DFT results

crystal, symmetry, system, functional, result
Ta3Pd, Cmcm, -, HSE06, V/N 17.2 Å³ per atom
GaAl5As6, Pmm2, at 0.5 GPa, PBEsol, lattice parameter a 4.010 Å; lattice parameter b 12.03 Å; unit cell dimension c 5.655 Å; density 3.982 g/cc; average nearest-neighbor distance 2.452 Å; shortest Al–neighbor distance in the first coordination shell 2.452 Å